Crystal	Space group	System	Theory	Remark	A_iso(⁸⁹Y) [MHz]	⁸⁹Y dipolar hyperfine coupling constant T (A∥ = A_iso + 2T) [MHz]
cubic Y2O3	Ia-3	Fe on Y's site, charge -2, spin 3/2, on the Y site with 6 O at a mean 2.28 Å, about C1 symmetry, nucleus: Y with 6 O at 2.23 to 2.35 Å, 3.27 Å from the atom with the most spin	HSE06 hybrid DFT	hardly checked against measurements for such a metal; the isotropic part lacks core polarization	5.70	0.28